{"compound": "Si(111) with a full layer of H, one on each top Si atom", "system": "etch step (*Si)2SiF2 → the surface without it + SiF2(g) (SiF2 leaving; once the site has reacted with 1 HF), 1.15 nm² supercell", "method": "rev-vdW-DF2//r²SCAN+rVV10", "remark": "r2SCAN+rVV10 missed its lab check on desorption", "reaction energy (to the separated products) [eV]": 2.65}
{"compound": "CH3CHCHCH2* dissociation to CH2CHCHCH2* + H* at the (211) surface of rhodium", "method": "rev-vdW-DF2", "remark": "not checked against measurements", "reaction energy (each species adsorbed separately) [eV]": -0.36}
{"compound": "Mo(NO)* → Mo* + NO* on the Mo(321) surface", "method": "RPBE//rev-vdW-DF2", "remark": "this method puts whole depositions too far uphill; a ligand is bound by another atom than usual", "reaction energy (each species adsorbed separately) [eV]": 0.08}
{"compound": "a-HfO2 slab with 6.7 surface OH per nm²", "system": "reaction [C4H10O3P]H* + HfCl4 → [C4H10O3P]HfCl3* + HCl at a full inhibitor layer of butylphosphonic acid (bound by BuPO3H2 + OH* → PC4H10O3* + H2O; 3.3 per nm²), surface cell area 1.19 nm²", "method": "ωB97M-V//r²SCAN+rVV10", "remark": "not checked against measurements; one patch of a glass that a learned potential made; the separated products may be too high", "reaction energy (from the separated reactants to the separated products) [eV]": -0.96}